Computed values

[PBEsol] MnP-type NiSi in Pnma, Pt migration by the vacancy mechanism, path: the lowest for long-range travel along one line, on Ni's site, paired with a vacancy of Ni (remark: a rival form or path lies close; not checked against measurements): lowest principal value of the saddle's elastic dipole less the ground state's orientation average (positive if it expands the crystal) = 1.3 eV, middle principal value of the saddle's elastic dipole less the ground state's orientation average (positive if it expands the crystal) = 3.5 eV, highest principal value of the saddle's elastic dipole less the ground state's orientation average (positive if it expands the crystal) = 6.4 eV
[r2SCAN on HSE06 geometries] zinc monoxide, H_i-Cu_Zn pair, charge +1, spin 1/2, about Cs symmetry, nucleus: Cu with 3 O at 1.84 to 1.90 Å and 1 H at 1.99 Å, part of the defect and with the most spin (remark: transition-metal guests' couplings missed their lab check; the orbital term is left out, and may be large): axial ⁶³Cu hyperfine coupling b (A∥ = a + 2b) = -216 MHz
[HSE06 at r2SCAN's lattice] gallium mononitride, F_N-B_Ga pair, defect charge 0, point group C3v: bond length F-B (at the defect) = 1.429 Å
[RPA@PBEsol//r2SCAN+rVV10] EtOH adsorbed on α-cristobalite SiO2(101) with 2.4 OSiMe3 and 2.4 OH per nm², coverage 0.61 per nm², intact (remark: not checked against measurements; one of several forms of this termination): adsorption energy (negative if bound) = -0.61 eV